Computed values

Within RPBE, the (10-11) surface of ZnSnBiAs (R3m) is found to have a surface energy of 0.22 J/m².
Within r2SCAN, the (211) surface of Hf3Ge2 (P4/mbm) is found to have an adsorption energy of H by r2SCAN of -1.33 eV.
Within r²SCAN+rVV10, BiSrBaSbO6 (R3) (remark: no self-trapped carrier was found) is found to have a hole self-trapping energy of 0.00 eV.
K2Te2O5 (P21/c) was studied in HSE06, where its calculated least direct gap equals 4.77 eV and its calculated band gap with spin-orbit coupling equals 4.62 eV.
Va_O× in SnNiTeO6 (P-31c) was studied in r²SCAN+U, where its change of the net moment by a vacancy equals 0.00 μB.
Within r2SCAN, a (110) slab of tantalum aluminum germanide Ta18AlGe11 (C2) is found to have a surface energy of 1.70 J/m².
Within r2SCAN, the manganese germanide Mn12Ge5 (I4/m) is found to have a density of 6.38 g/cm³, an energy above competing phases of 45 meV/atom, a cohesive energy of 3.55 eV/atom and a states at Fermi level of 0.59 per eV per atom.
Experimentally, CdSiAs2 (chalcopyrite, I-42d) has an electron affinity of 3.85 eV. Within r²SCAN+rVV10, the (110) surface of chalcopyrite CdSiAs2 (I-42d) is found to have a semilocal electron affinity of 4.00 eV and a semilocal ionisation energy of 5.16 eV.
pyrite-type ZnSe2 (Pa-3) was studied in HSE06, where its calculated least direct gap equals 1.93 eV.
Within r2SCAN, Ni2As (P-62m) is found to have a net magnetic moment of 0.00 μB per atom.
the hafnium indium nitride Hf6In2N (P-3m1) was studied in r2SCAN, where its formation energy equals -0.58 eV per atom.
Within r²SCAN+rVV10, the barium oxide Ba3O (Cmme) (remark: the magnetic order is undecided) is found to have a largest atomic moment of 0.32 μB, a magnetisation of 0.06 T and a size of the spin polarisation at Fermi level of 37 %.
the calcium phosphide CaP3 (C2/m) was studied in r²SCAN+rVV10, where its net magnetic moment equals 0.00 μB per atom.
Within r²SCAN+rVV10, the (11-20) surface of Sc4Au3Al (R-3m) is found to have a work function of 3.87 eV.
Within r2SCAN, V16CSe15 (Fmm2) is found to have a largest atomic moment of 2.35 μB, a magnetisation of 0.00 T and a lead of parallel spins over the best other order of -212 meV per magnetic atom.
Within r2SCAN, the (100) surface of Ca7Ga3N2 (Cmmm) is found to have a surface energy of 0.70 J/m².
A (201) slab of vanadium chromium carbide V2Cr2C3 (C2/m) was studied in r2SCAN, where its surface energy equals 2.14 J/m².
the tantalum nickel selenide Ta2Ni3Se8 (Pbam) was studied in r²SCAN+rVV10, where its volume equals 20.7 Å³ per atom.
Within r2SCAN, NiRhSi2 (Pmc21) is found to have a calculated band gap of 0.00 eV.
Within DD-r²SCANH with spin-orbit coupling, LiGeTe2 (P-1) is found to have an excess of the least direct gap over the band gap by DD-r2SCANH of 0.28 eV.
A (061) slab of intermetallic Y2Ni2In (Cmmm) (treated as non-magnetic) was studied in r2SCAN, where its surface energy equals 1.31 J/m².
Experiment gives BN (hexagonal, P63/mmc) a formation enthalpy of -254.4 kJ/mol, or -1.318 eV/atom (298 K). Within HSE06+D3, BN (Fmm2) is found to have a formation energy of -1.35 eV per atom.
A (110) slab of ZnCuAgGeSe4 (I-4) was studied in r²SCAN+rVV10, where its surface energy equals 0.69 J/m².
Within r²SCAN+rVV10, the cobalt cadmium arsenide CoCd12As23 (P1) is found to have a formation energy of -0.07 eV per atom.
Within r2SCAN, a (0001) slab of BaSb2O6 (P-31m) is found to have an ionization potential of 4.64 eV.
Within r2SCAN, a (210) slab of intermetallic Lu2Ag2Sn (P4/mbm) is found to have a work function of 4.01 eV.
intermetallic FeRh5Al6 (Immm) was studied in r2SCAN, where its largest atomic moment equals 0.51 μB, its magnetisation equals 0.00 T, its size of the spin polarisation at Fermi level equals 0.00 % and its lead of parallel spins over the best other order equals -8 meV per magnetic atom.
Within r²SCANh, the bismuth zirconium oxide Bi2ZrO5 (P21/c) (treated as non-magnetic) is found to have a calculated least direct gap of 3.07 eV and a density of 9.13 g/cm³.
FeSi23O48 (C2) was studied in r2SCAN, where its density equals 2.66 g/cm³, its energy above competing phases equals 22 meV/atom and its cohesive energy equals 6.38 eV/atom.
Within r2SCAN, the sodium erbium vanadium oxide Na3ErV2O8 (P21/c) is found to have a volume of 13.5 Å³ per atom.
Within r2SCAN, the scandium zirconium silicide Sc3Zr2Si3 (P63/mcm) is found to have a formation energy of -0.79 eV per atom.
the bismuth gallium selenide BiGaSe3 (Ama2) was studied in rev-vdW-DF2, where its density equals 5.85 g/cm³ and its energy above competing phases equals 39 meV/atom.